Computed values

We ran DFT-LDA on the (110) surface of Sc3InAlN5 (I4mm) (6.7 Å film) and found that its conduction band minimum below the vacuum level is 3.26 eV.

We ran DFT-LDA on a nanosheet of monoclinic PtSnSe₄ (P2/m) (2L) and found that its conduction band minimum below the vacuum level is 4.87 eV.

We ran GGA-PBE on the (100) surface of theta-Al2O3 (C2/m) (17.4 Å film) and found that its conduction band minimum below the vacuum level is 2.63 eV. Experimentally, Al2O3 (amorphous) has an electron affinity of 3 eV.

We ran HSE06@PBE on a (110)-oriented surface of tetragonal silver aluminum telluride (AgAlTe₂) (I-42d) (film 8.8 angstroms in thickness) and found that its conduction band minimum below the vacuum level is 3.71 eV.

When the rhombohedral ordered Si₀.₅Ge₀.₂₅Sn₀.₂₅ (11-20) surface (R3m) (4.1 Å slab, dangling bonds saturated with H) is calculated with HSE, the conduction band minimum below the vacuum level is 2.64 eV.

We ran r²SCAN on the (010) surface of AlGa2As3 (Cmc21) (6.9 Å film) and found that its conduction band minimum below the vacuum level is 3.70 eV.

When a (0001)-oriented surface of quartz (silica) (P3₂21) (film 5.5 angstroms in thickness) is calculated with GGA-PBEsol, the conduction band minimum below the vacuum level is 4.74 eV. Experimentally, SiO2 (phase not stated) has an electron affinity of 0.9 eV.

We ran PBE0@PBE on a sheet of Ge2SSe (Pmc21) (2 layers) (remark: doubtful) and found that its conduction band minimum below the vacuum level is 3.10 eV.

When the rock salt magnesium sulfide (001) surface (film 12.9 angstroms in thickness) is calculated with DFT-LDA, the conduction band minimum below the vacuum level is 3.35 eV.

We ran TPSS on the β-pentalithium aluminate (010) surface (film 6.4 angstroms in thickness) and found that its conduction band minimum below the vacuum level is 1.43 eV.

When the tetragonal HfCdAs₂O₈ (100) surface (I-4m2) (film 6.9 angstroms in thickness) is calculated with GGA-PBE, the conduction band minimum below the vacuum level is 4.75 eV.

We ran PBE+D4 on the B1 aluminum nitride (001) surface (film 4.0 angstroms in thickness) and found that its conduction band minimum below the vacuum level is 1.91 eV. As measured, AlN (phase not stated) has an electron affinity of 1.9 eV (clean surface, approximate).

When a sheet of PtS2 (P-3m1) (1 layer) is calculated with PBE+D3(BJ), the conduction band minimum below the vacuum level is 4.58 eV.

We ran DFT-LDA on the (11-20) surface of Ca2SbCl (P3m1) (11.4 Å film) and found that its conduction band minimum below the vacuum level is 3.08 eV.

We ran GGA-PBEsol on the (100) surface of Cd2Sn3O8 (C2/m) (10.6 Å film) and found that its conduction band minimum below the vacuum level is 4.68 eV.

When a (001)-oriented surface of argutite (germanium dioxide) (film 8.7 angstroms in thickness) is calculated with DFT-LDA, the conduction band minimum below the vacuum level is 6.75 eV.

When the orthorhombic Sc₂YN₃ (010) surface (Immm) (film 9.4 angstroms in thickness) is calculated with GGA-PBE, the conduction band minimum below the vacuum level is 3.16 eV.

We ran GGA-PBE on the orthorhombic SnSeS (110) surface (Imma) (film 13.3 angstroms in thickness) and found that its conduction band minimum below the vacuum level is 5.30 eV.

We ran HSE06@PBE on the 6H-zinc sulfide (10-10) surface (film 10.9 angstroms in thickness) and found that its conduction band minimum below the vacuum level is 3.73 eV. Experiment gives ZnS (zincblende, F-43m) an electron affinity of 3.9 eV.

When a (11-20)-cut slab of ordered Sc₀.₅Al₀.₅N (roughly 9 Å in thickness, a {110} face of the cubic parent, outermost aluminum substituted with gallium) is calculated with GGA-PBE, the conduction band minimum below the vacuum level is 2.89 eV.

When the (010) surface of GeSiO4 (Cmmm) (12.4 Å film) is calculated with HSEsol, the conduction band minimum below the vacuum level is 5.35 eV.

We ran HSE06@PBE on the NaCl-type sodium hydride (001) surface (film 16.8 angstroms in thickness) and found that its conduction band minimum below the vacuum level is 0.82 eV.

We ran HSE06@PBE on the orthorhombic AuLi₃S₂ (010) surface (Ibam) (film 11.2 angstroms in thickness) and found that its conduction band minimum below the vacuum level is 1.82 eV.

When a nanosheet of portlandite (CaH₂O₂) (2L) is calculated with HSE06@PBE, the conduction band minimum below the vacuum level is 0.90 eV.

When the orthorhombic Rb₃Cs₃Cl₃IBr₂ (100) surface (Cmm2) (film 8.7 angstroms in thickness) is calculated with r²SCAN, the conduction band minimum below the vacuum level is 0.84 eV.

We ran LAK on a (100)-oriented surface of tetragonal lanthanum aluminate (LaAlO₃) (I4/mcm) (film 10.8 angstroms in thickness) and found that its conduction band minimum below the vacuum level is 2.19 eV.

We ran GGA-PBEsol on a nanosheet of tungsten dioxide (WO₂) and found that its conduction band minimum below the vacuum level is 4.96 eV.

We ran r²SCAN on a nanosheet of monoclinic lithium tetrachlorogallate (LiGaCl₄) (C2/m) (3L) and found that its conduction band minimum below the vacuum level is 4.35 eV.

We ran DFT-LDA on the (11-20) surface of Al3BAs4 (R3m) (5.8 Å film) and found that its conduction band minimum below the vacuum level is 4.84 eV.

When the orthorhombic magnesium silicon nitride (100) surface (Pna2₁) (film 8.0 angstroms in thickness) is calculated with GGA-PBE, the conduction band minimum below the vacuum level is 2.68 eV.

When the (001) surface of diamond cubic Si (Fd-3m) (20.4 Å film, hydrogen-capped) is calculated with GGA-PBEsol, the conduction band minimum below the vacuum level is 4.07 eV.

When the (110) surface of Cs2Au2Br3Cl3 (Fmm2) (16.1 Å film) is calculated with vdW-DF2 (remark: doubtful: the k-mesh, or the interpolation on it, may be too coarse), the conduction band minimum below the vacuum level is 5.73 eV.